crystal; space group; case; method; out-of-plane strain normal to (0001) [%]
rhombohedral Ti2CN; #166; +2.25% isotropic strain within the (0001) plane; LDA; -1.322
trigonal AlBN2; #156; -2.4% isotropic strain within the (0001) plane; PBEsol; 0.839
rhombohedral Sb2FeGaO6; #146; -1.5% isotropic strain within the (0001) plane; PBE; 0.095
rhombohedral AuCuSn2; #146; +2% isotropic strain within the (0001) plane; r²SCAN; -1.163
Sn4GeS5Se5; P3m1; -3% biaxial strain in the (0001) plane; PBE+D3(BJ); 2.809
rhombohedral K2RuCl3Br3; #160; +3% isotropic strain within the (0001) plane; PBE; -2.101
rhombohedral Sn3Ge3N8; #146; -1.6% isotropic strain within the (0001) plane; PBEsol; 0.744
InGa3Al2N6; P3m1; -2.25% biaxial strain in the (0001) plane; PBEsol; 1.194
trigonal Al2InGaO6; #164; +1.6% isotropic strain within the (0001) plane; PBE; -1.191
nevskite (BiSe); -; -1.6% isotropic strain within the (0001) plane; PBE+D3(BJ); 1.985
trigonal Cu2GaAlO4; #164; +2.4% isotropic strain within the (0001) plane; PBEsol; -0.913
rhombohedral Ga3Al2Sb5; #160; +3% isotropic strain within the (0001) plane; PBE; -1.325
19H-SiC; #156; -1.2% isotropic strain within the (0001) plane; PBE; 0.234
rhombohedral SbNi2AlO6; #146; +2% isotropic strain within the (0001) plane; PBE; -1.677
trigonal Co2Pd; #164; -0.75% isotropic strain within the (0001) plane; LDA; 0.503
rhombohedral VTaCSi; #160; -1.2% isotropic strain within the (0001) plane; PBE; 1.254